DFT results

r2SCAN+U+rVV10 shifted to the HSE06 gap gives TlSrFe2Br8 in P1 a principal refractive index at 589 nm (24° from a) of 2.01, a refractive index at 589 nm for light polarized at 51° to b of 2.03 and a refractive index n for 589 nm light polarised normal to (001) of 2.13.